{"formula": "aqueous Si-Si bond oxidation reaction Si(SiH3)(OH)2-SiH3 + H2O2 (cluster model of silicon)", "case": "3 further explicit waters, etchant at 1 mol/L, multistep oxidation", "xc": "ωB97M-V/SMD//B3LYP-D4", "remark": "this method missed its lab check", "G_rel of the reactant complex (RC) at 25 °C, with the infinitely separated reactants set to zero [kJ mol⁻¹]": 20.6, "G(first intermediate, adduct) − G(separated reactants) at 25 °C [kJ mol⁻¹]": 73.6, "free energy of the hydrogen-transfer transition state TS2 with respect to the isolated reactants at 25 °C [kJ mol⁻¹]": 81.9, "ΔG of the second intermediate vs. separated reactants (adduct, 25 °C) [kJ mol⁻¹]": 45.9, "Gibbs energy of the third transition state relative to the separated reactants (Si-O forms, Si-Si breaks, O-O breaks and 3 H transfers, 25 °C) [kJ/mol]": 86.6, "ΔG(separated reactants → product complex) at 25 °C [kJ mol⁻¹]": -533.6}
{"formula": "(0001) face of beta-Si3N4 carrying 6.0 NH2 sites and 6.0 NH sites per nm²", "case": "band of the antisymmetric C-H stretch of CH3 bonded to N (the highest in wavenumber of 3 such; one mode per cell) at the reacting site after the step N-H* + HfCp(NMe2)3 → N-Hf(C5H5)(NMe2)2* + HNMe2, 1.5 nm² cell", "xc": "r²SCAN+rVV10", "remark": "the product may have lower forms", "d_avg of the bonds involved in the stretching mode [Å]": 1.092, "interatomic force constant along the bond axis, from the Cartesian Hessian [eV/Å²]": 30.0}